DFT results

According to HSE06 hybrid DFT, I on Ge's site in GeSi3 (P-4m2) (an ordered alloy) (remark: this method missed its lab check) has a (+1/0) CTL above the VBM of 0.83 eV and a (+1/0) CTL below the CBM of 0.10 eV.

According to r²SCAN+rVV10 + SOC, free-standing 2H-WS2 monolayer with an adsorbed Zr atom (remark: the same atoms are lower as another defect; such values missed their lab check) has a (+1/0) CTL above the VBM of 1.00 eV, a (+1/0) CTL below the CBM of 0.71 eV, a (+1/0) charge transition level relative to the vacuum level of -4.72 eV, a (0/-1) CTL above the VBM of 2.05 eV, a (0/-1) CTL below the CBM of -0.33 eV and a (0/-1) charge transition level relative to the vacuum level of -3.68 eV.